r2SCAN meta-GGA run on In2B2NAs3 (Amm2), at 3 GPa (remark: doubtful) finished: DOS near E_F (about ±0.2 eV) = 0.424 states/eV per atom
AM05 run on La6FeBi2 (P-62m) finished: DOS near E_F (about ±0.2 eV) = 1.387 states/eV per atom, spin polarization near the Fermi level = -8.21 %, largest local spin magnetic moment μ_spin = 1.171 μB
DFT (PBEsol) run on ScPt6Bi (P4/mmm, #123) finished: DOS near E_F (about ±0.2 eV) = 0.457 states/eV per atom
r²SCAN+rVV10 run on MoRu2RhAl2 (P4mm, #99) finished: DOS near E_F (about ±0.2 eV) = 0.533 states/eV per atom
DFT-LDA run on Pb2Se3 (R-3c, #167) finished: DOS near E_F (about ±0.2 eV) = 0.901 states/eV per atom
MS0 run on Pd3NiAu2 (P4/mmm, #123), in the Pd3NiCu2 lattice finished: DOS near E_F (about ±0.2 eV) = 0.539 states/eV per atom, spin polarization near the Fermi level = -36.19 %, largest local spin magnetic moment μ_spin = 1.043 μB
DFT (PBEsol) run on Ti2Co3Ni2Al3 (P4mm, #99), at a pressure of 2 GPa finished: DOS near E_F (about ±0.2 eV) = 0.750 states/eV per atom, spin polarization near the Fermi level = 3.80 %, largest local spin magnetic moment μ_spin = 0.386 μB
LDA (VWN) run on LiCoN (Pmn2_1, #31), (010) in-plane biaxial strain of +4.5% finished: DOS near E_F (about ±0.2 eV) = 0.598 states/eV per atom